According to r2SCAN+rVV10 with PBEsol's Born charges and ε∞, anatase TiO$_2$:Zn,H (1 Zn replacing Ti, 2 interstitial H, 16-formula-unit cell) (minimum-energy configuration among those examined, no residual stress, sp. gr. P1, anatase parent-cell axes (a ≤ b), monodomain at constant strain and 0 K) (remark: this method missed its lab check) has a permittivity between fields of ±1 MV/cm (along b) of 59.9, a polarization induced by 1 MV/cm (along b, in the stiffer sense) of 5.04 μC/cm², an energy density stored at 1 MV/cm (along b, in the stiffer sense) of 2.45 J/cm³, a polarization induced by 1 MV/cm (along b, in the softer sense) of 5.38 μC/cm² and an energy density stored at 1 MV/cm (along b, in the softer sense) of 2.64 J/cm³. At the harmonic transition-state theory on r2SCAN+rVV10//rev-vdW-DF2 level, the reaction IrCp(CO)2* → Ir(cyclo[CCHCHCHCH])(CO)2* + H* on Ir(111) precovered with 7.4 O per nm² (1.61 nm² cell) (remark: the same calculation in rev-vdW-DF2 missed its lab check on clean surfaces' barriers; the barrier may be far too high, as the path may not begin at the reactant's lowest pose; may be too fast, as any rise to the separated fragments isn't counted) shows a log10 of the forward rate constant in s⁻¹ (200 °C) of -1.8, a log10 of the forward rate constant in s⁻¹ (300 °C) of 0.8, a log10 of the forward rate constant in s⁻¹ (400 °C) of 2.6 and a log10 of the reaction probability per collision from the gas (300 °C, if the layer doesn't block it) of 0.0. At the ωB97M-V//ωB97X-D3(BJ) level, gaseous SeCl(NEt2) (name: chloro(diethylamido)selenium) (remark: the ion is at best metastable) shows a change in the cation's energy on relaxing from the neutral's geometry of -0.63 eV. According to HSE06, La on Hf's site next to Zr on Hf's site in monoclinic HfO2 in P21/c (net spin 3 μB at charge +2 and 2 μB at charge +1) (remark: such energies were too low in their lab check) has a vertical emission energy if radiative (electron capture at charge +2) of 4.23 eV. According to HSE06, Ca substituting for Al in wurtzite aluminum nitride in P6$_3$mc, No. 186 (charge 0, spin 1/2, about Cs symmetry, nucleus: Al with 4 N at 1.87 to 1.90 Å, 4.53 Å from the atom with the most spin, mean of 2 alike) (remark: the isotropic part lacks core polarization) has an isotropic ²⁷Al hyperfine coupling a of 2.38 MHz and an axial ²⁷Al hyperfine coupling b (A∥ = a + 2b) of 1.63 MHz. According to DLPNO-CCSD(T)/CBS//B3LYP-D4 plus ωB97M-V/SMD solvation, the aqueous cleavage of the Si-H bond of Si(SiH3)2(OH)-H (a cluster model of silicon) by HF with H3O⁺ (3 further explicit waters, etchant at 1 mol/L, its parts already together, an alternative to the lowest path found, associative path) (remark: this method missed its lab check) has a Gibbs energy barrier at 25 °C (largest rise from the reactants or any minimum reached first) of 80.8 kJ/mol. According to ωB97M-V/SMD//B3LYP-D4 with no outer waters, aqueous [Cu(C6H4O2)2]³⁻ (roughly seesaw, singlet, ligand bound by 4 phenolic O; ligand, in any protonation state: catecholate) has a lowest Wiberg bond order from Cu to the ligand's phenolic O of 0.06 and a highest Wiberg bond order from Cu to the ligand's phenolic O of 0.21. At the binary-encounter-Bethe (BEB) theory on G0W0 levels//ωB97X-D3(BJ) level, gaseous TeH(tBu) (name: (tert-butyl)hydridotellurium) (remark: not checked against measurements) shows a total electron-impact ionization cross section at 50 eV of 17.5 Å², a total electron-impact ionization cross section at 70 eV of 17.9 Å², a total electron-impact ionization cross section at 100 eV of 16.9 Å², a total electron-impact ionization cross section at 200 eV of 12.8 Å², a total electron-impact ionization cross section at 500 eV of 7.24 Å² and a total electron-impact ionization cross section at 1000 eV of 4.33 Å². At the r2SCAN+rVV10//rev-vdW-DF2 level, H loss from cyclic CH(CH$_2$CH$_3$)CH$_2$CH$_2$CH$_2$CH$_2$* to cyclic C(CH$_2$CH$_3$)CH$_2$CH$_2$CH$_2$CH$_2$* and adsorbed H on Al-terminated NiAl(100) (remark: not checked against measurements) shows a reaction energy (each species adsorbed separately) of -0.43 eV. At the LAK on r2SCAN geometries level, an O atom (bonded to 2 In and 1 Ga; 3.95 Å from the defect) at interstitial H (charge -1; as a hydroxyl; nearest metals Ga at 2.4 Å, In at 2.5 Å, In at 2.7 Å, In at 2.9 Å and In at 3.0 Å) in amorphous indium gallium oxide with an atomic In:Ga ratio of 2:1 (remark: such values missed their lab check; a learned potential made the glass; the structure isn't a minimum in HSE06; it may ionize in a larger cell; metals trap two of the electrons, and in HSE06 such forms are almost never as stable as charge +1) shows a quadrupole coupling C_Q of ¹⁷O of 4.81 MHz. According to harmonic transition-state theory on RPBE//rev-vdW-DF2, SiH$_2$Cl$_2$* → SiH$_2$Cl* + Cl* on Ni/Si-terminated NiSi(111) with 1.9 Me-amd per nm² (1.54 nm² cell, Me-amd: N,N'-dimethylacetamidinate) (remark: the layer rearranges into a higher form than its reference, and a lower one may exist; the search may have missed a lower arrangement of the layer; getting through the layer probably has a higher barrier; an earlier saddle may be higher) has a log10 of the backward rate constant in s⁻¹ (300 °C, per site at unit coverages) of -8.4. According to rev-vdW-DF2//r2SCAN+rVV10, the removal of one surface atom as SiH(g) on initially adsorbate-free p(2×2) buckled-dimer Si$_{0.5}$Ge$_{0.5}$(100), bearing 4.9 adsorbed H atoms per nm² (1.23 nm² supercell) (remark: not checked against measurements; an upper bound; one random arrangement of the alloy) has a removal energy (at the easiest site found, with any ligands taken from the surface) of 5.70 eV. According to rev-vdW-DF2, the reaction Ni(tmeda)* → Ni* + tmeda* on Si-terminated NiSi2(111) precovered with 5.2 Cl per nm² (1.15 nm² cell, tmeda: tetramethylethylenediamine) (remark: this method puts whole depositions too far uphill) has a reaction energy (each species adsorbed separately) of 0.12 eV. According to r2SCAN+rVV10, a free-standing (111) film of 6 cation layers cut from polar orthorhombic (Pca21) ZrO2 (polar axis c, with 1 × (OH⁻ added on the positive face and H⁺ added on the negative face) per 46 Å² cell) (remark: not checked against measurements) has a mean bond length of O bound to 2 cations (at the polarization's positive face) of 2.03 Å, a mean Bader charge of O bound to 2 cations (at the polarization's positive face) of -1.28 e, a mean bond length of O bound to 3 cations (at the polarization's positive face) of 2.19 Å, a mean Bader charge of O bound to 3 cations (at the polarization's positive face) of -1.33 e, a mean bond length of O bound to 4 cations (at the polarization's positive face) of 2.20 Å and a mean Bader charge of O bound to 4 cations (at the polarization's positive face) of -1.35 e. According to ωB97X-D3(BJ), the reactant complex of the gas-phase protolysis Pt(CH3O)(CH3)2Cp + CH3OH → Pt(CH3O)2(CH3)Cp + CH4 (multiplicity = 1) has a H-C distance (bond that the reaction forms) of 3.12 Å and a H-C Mayer bond order (bond that the reaction forms) of 0.00. At the rev-vdW-DF2 level, hexafluorobutadiene adsorbed on bare TiN(111), ending in Ti (coverage 1.08 per nm², reacted: split into 5 × F (on Ti) and C4F (on Ti), 5 C-F bonds opened) (remark: the same calculation in r2SCAN+rVV10 missed its lab check; other products may be lower) shows a reactive adsorption energy from the gas (negative if exothermic) of -19.53 eV.